Crystal  Space group  Theory  Result
V2S  P4/nmm  r2SCAN+rVV10  field gradient Vzz (S) 1.00 ×10²¹ V/m²; field gradient's asymmetry (S) 0.00; quadrupole coupling size (S) 1.68 MHz; highest NQR line (S) 0.840 MHz
tetragonal Zr₄PdGa  P4/mcc, no. 124  DFT-r2SCAN  states at the Fermi level 0.73 per eV per atom
ZnMo2O7  P21  DFT-r2SCAN  bulk over shear modulus 1.02; longitudinal sound speed 3.20 km/s; transverse sound speed 2.08 km/s; mean sound speed 2.29 km/s; Debye temperature 259 K; minimum lattice thermal conductivity 0.59 W/(m K)
RbMnHP3O10  C2/c  r2SCAN+U  mean Bader basin volume (Rb) 28.2 Å³; mean Bader basin volume (Mn) 7.7 Å³; mean Bader basin volume (H) 1.1 Å³; mean Bader basin volume (P) 2.9 Å³; mean Bader basin volume (O) 16.8 Å³